First-principles data

crystal, space group, case, functional, remark, result
beta-InSe, P63/mmc, "neutral In-on-Se antisite, 32-atom cell", LDA, doubtful, net spin magnetic moment per cell 0.000 μ_B; max. atomic spin moment ms 0.000 μ_B
La4AgAuCu2Se8, No. 3, -, BLYP, -, calculated band gap 1.11 eV